Computed values

r2SCAN+rVV10 run on β-Si3N4(0001) with 6.0 NH2 and 6.0 NH per nm², etch step (*N)2(*NH)SiCl + H2O(g) → (*N)2(*NH)Si(OH) + HCl(g) (H2O replacing Cl), 1.50 nm² cell (remark: this method missed its lab check on barriers; the saddle may be that of another motion) finished: Ea (from the adsorbed state) = 1.63 eV, transition state energy ETS referenced to the free reactants = 1.19 eV, Ea,rev (from adsorbed products) = 1.48 eV
rev-vdW-DF2//r2SCAN+rVV10 run on Ge(110), with one H on each top Ge atom, etch step (*Ge)(*GeH)2Ge(OH) + H2O(g) + NH3(g) → (*Ge)(*GeH)Ge(OH)2 + *GeH2 + NH3(g) (H2O breaking the Ge-Ge chain bond, with NH3 as the proton's relay), 1.36 nm² cell (remark: r2SCAN+rVV10 missed its lab check on barriers) finished: Ea (from the adsorbed state) = 1.94 eV, transition state energy ETS referenced to the free reactants = 1.11 eV, Ea,rev (from adsorbed products) = 0.32 eV
HSE06-D3(BJ)//r2SCAN+rVV10 run on α-cristobalite SiO2(101) surface with 4.9 single silanol groups/nm², reaction O-H* + BCl3 + NH3 → O-BCl2* + NH3·HCl (first ligand exchange), 1.63 nm² cell (remark: r2SCAN+rVV10 missed its lab check on barriers; a higher saddle may lie on the way; the saddle covers only a later part of the step) finished: E_act, referenced to the start of the path = 0.23 eV, transition state energy ETS referenced to the non-interacting reactants = -2.34 eV
r2SCAN+rVV10 run on fluorinated α-Al2O3(0001) with 15.3 F/nm², ligand transfer F* + AlH(CH3)2 → H* + AlF(CH3)2, which hands H to a top Al atom (originally bonded to 3 O and 3 F), 1.37 nm² cell (remark: this method missed its lab check on barriers; a lower path may exist) finished: Ea from the adsorbed state = 1.64 eV, apparent activation barrier relative to the separated reactants = 1.25 eV, energy barrier of the back reaction from an intermediate = 1.48 eV, Ea,overall (largest rise from any state to a later one, incl. desorption) = 1.64 eV